First-principles data

- Sn3C3Si2 (space group P3m1): PET-OMAD-S (machine-learned potential) (remark: doubtful: it relaxed to a cell whose proportions differ from the given one's by over 8%) min. optical phonon freq. at Γ (imag. as negative) 42.92 1/cm
- RhAl3 (space group Pm-3m), -1% uniaxial strain along [111]: DFT-PBE density of states N(E) averaged over approximately EF ± 0.2 eV 0.325 states/eV per atom, Fermi-surface average of vF 6.031 10⁵ m/s, elastic strain energy 0.677 meV per atom, uniaxial stress σ (positive in tension) -1.541 GPa
- ordered In0.4Ga0.2Al0.4N (space group No. 8): PET-MAD-S 1.6 (machine-learned potential) bulk modulus B0 176 GPa
- Li4NiF7 (space group F-43m): SevenNet-0 (machine-learned potential) bulk modulus B0 45 GPa